{"formula": "MgNb2Rh3", "sg": "P4/mmm, #123", "xc": "r²SCAN", "⟨V_Bader⟩(Mg) [Å3]": 5.2, "⟨V_Bader⟩(Nb) [Å3]": 13.4, "⟨V_Bader⟩(Rh) [Å3]": 20.2}